OH-terminated m-HfO₂(1̄11) (terminal OH: 2.3 nm⁻², bridging OH: 2.3 nm⁻²), Br atom (bonded to Hf, and to Hf of the surface; one of 3 alike) of intact adsorbed HfBr4, coverage 0.76 per nm² | HSE06 ΔSCF on r2SCAN+rVV10 geometries (remark: not checked against measurements; at best metastable, as a reacted form is lower; a bond of the surface opens) | chemical shift ΔEb of the bromine 3d5/2 binding energy relative to bromine bonded to hafnium in HfBr₄ vapour: -2.25 eV
clean (110)-oriented NiAl surface, Br atom (bonded to Ti, and to Al of the surface; one of 4 alike) of intact adsorbed TiBr4, coverage 1.08 per nm² | PBEsol ΔSCF on r2SCAN+rVV10 geometries (remark: not checked against measurements) | BE(Br 3d5/2) + Φ(adsorbate-free surface) − BE(Br 3d5/2, Br bonded to Ti in TiBr₄ gas): -2.21 eV
clean (100)-oriented TiN surface, Br atom (bonded to Hf, and to Ti of the surface; one of 4 alike) of intact adsorbed HfBr4, coverage 0.86 per nm² | RPBE ΔSCF on r2SCAN+rVV10 geometries (remark: not checked against measurements) | BE(Br 3d5/2) + Φ(adsorbate-free surface) − BE(Br 3d5/2, Br bonded to Hf in HfBr₄ gas): -3.56 eV